Computed values

Mo4Nb [R-3m]; DFT (PBEsol); volume 15.7 Å³/atom
HfZr3Pt2 [P4mm]; PET-OMat-S (machine-learned potential); volume 19.9 Å³/atom
O3PtSr [Imma], (100) biaxial strain, ε = +1%; HISS; volume 12.2 Å³/atom
CuO2Y [C2/m]; hybrid DFT (HSE06); volume 15.3 Å³/atom